Calculated properties

crystal & case & functional & remark & adsorption energy of the reacted state relative to the gas-phase molecule (negative if exothermic) [eV] \\
\hline
BCl3 adsorbed on F-terminated Si(111), with one F on each top Si atom & coverage 0.87 per nm², reacted: split into BFCl2 (with F from the surface, unbound) and Cl (on Si), 1 B-Cl bond opened & RPBE-D3//r2SCAN+rVV10 & not checked against measurements; an idealized termination; other products may be lower & -0.67 \\
ClF3 adsorbed on bare Ti(0001) & coverage 0.84 per nm², reacted: split into Cl (on Ti) and 3 × F (on Ti), 3 Cl-F bonds opened & vdW-DF2 & the same calculation in r2SCAN+rVV10 missed its lab check & -18.27 \\